* pristine Mo(110), HfCl4 adsorbed on a full inhibitor layer of (dimethylamino)trimethylsilane (bound by SiMe3(NMe2) → SiC5H14N* + ½ H2; 2.0 per nm²), 1.54 nm² surface unit cell: r2SCAN+rVV10 (remark: it binds more strongly between the inhibitors) shortest distance from the molecule's Hf to an inhibitor's H 3.00 Å, height of the precursor's Hf above the undisturbed layer's top heavy atom 1.6 Å, net Bader charge of the adsorbed molecule -0.05 e
* bare Ru(0001), (cyclopentadienyl)trimethoxohafnium adsorbed on a full inhibitor layer of acetic acid (bound by AcOH → C2H3O2* + ½ H2; 7.6 per nm²), 1.57 nm² cell: r2SCAN+rVV10 shortest distance from the molecule's Hf to an inhibitor's H 3.32 Å, height of the precursor's Hf above the undisturbed layer's top heavy atom 3.7 Å, net Bader charge of the adsorbed molecule 0.00 e